gas-phase reaction Cu(nacnac)(PEt3) → Cu(nacnac) + PEt3, nacnac: N,N'-dimethyl-2,4-pentanediiminato
functional: a collision-limit estimate on r2SCAN-D4//PBE0-D3(BJ)
remark: not checked against measurements
log10 of an upper bound on the high-pressure rate constant in s⁻¹ (200 °C): 0.4
log10 of an upper bound on the high-pressure rate constant in s⁻¹ (300 °C): 3.7
log10 of an upper bound on the high-pressure rate constant in s⁻¹ (400 °C): 6.0

amorphous SiO₂ with 4.1 OH/nm², H2 adsorbed on a full inhibitor layer of hexamethyldisilazane (bound by SiMe3(NHSiMe3) + H* → SiC3H9* + SiC3H11N; 2.8 per nm²), 1.45 nm² cell
functional: transition-state theory on ωB97M-V//r2SCAN+rVV10
remark: r2SCAN+rVV10 missed its lab check on layers' densities and losses; one patch of a glass that a learned potential made; the slab has a lower form
log10 of the rate constant of molecular desorption in s⁻¹ (150 °C): 11.8
log10 of the rate constant of molecular desorption in s⁻¹ (250 °C): 11.7
log10 of the rate constant of molecular desorption in s⁻¹ (350 °C): 11.6
log10 of the rate constant of molecular desorption in s⁻¹ (450 °C): 11.5